1. IrRhV (space group P6₃/mmc): SevenNet-0 (machine-learned potential) volume 14 Å³ per atom